DFT results

At the RPA@PBEsol//r2SCAN+rVV10 level, GaMe3 adsorbed on Si(100)-(2×1), with one OH and one H on each dimer, and every OH on the same side of the row (coverage 0.85 per nm², intact) (remark: not checked against measurements) shows an adsorption energy E_ads (negative = exothermic) of -0.72 eV.

At the transition-state theory on optB88-vdW//r2SCAN+rVV10 level, the reaction [C2H3O2]* + Ta(NMe2)5 → NMe2* + [C2H3O2]Ta(NMe2)4 (Ta(NMe2)5 = pentakis(dimethylamido)tantalum) at a full inhibitor layer of acetic acid (bound by AcOH + OH* → C2H3O2* + H2O; 3.4 per nm²), less one molecule per cell, on amorphous SiO2 with 4.1 OH per nm² (1.45 nm² cell, gas at 10 Pa) (remark: not checked against measurements; an unconfirmed saddle; one patch of a glass that a learned potential made; the slab has a lower form; with estimated vibrations) shows a log10 of the first-order rate constant for reaction of the adsorbed species, in s⁻¹, at 250 °C of -0.4.

At the r2SCAN on HSE06 geometries level, an oxygen divacancy (VO–VO) in polar orthorhombic HfO2 [#29] (charge -1, spin 1/2, on the O site with 4 Hf at a mean 2.18 Å and the O site with 4 Hf at a mean 2.18 Å, about C1 symmetry, nucleus: O with 3 Hf at 2.02 to 2.16 Å, 3.59 Å from the atom with the most spin) (remark: this charge is never the stable one; the electron may be partly the host's own; in a test radical the isotropic part was over 25% off the all-electron value) shows a Fermi contact hyperfine coupling a_iso of ¹⁷O of -14.1 MHz and a uniaxial hyperfine constant b of the oxygen-17 nucleus (A∥ = a + 2b) of -3.13 MHz.

At the PBEsol (partly with r2SCAN force constants) + T-matrix and Boltzmann transport level, a substitutional beryllium impurity at the gallium site (BeGa) in ZnInGaO4 [#160] (ordered structure, -1 charge state, defect concentration 1×10²⁰ cm⁻³, electron-phonon scattering neglected) (remark: the same calculation in r2SCAN missed its lab check on dopants that give free carriers; the defect's scattering is probably a little low; the real, disordered material conducts heat much less well) shows a lattice thermal conductivity perpendicular to the c axis at 300 K of 21.3 W/(m K) and a κ_L ∥ c at 300 K of 16.7 W/(m K).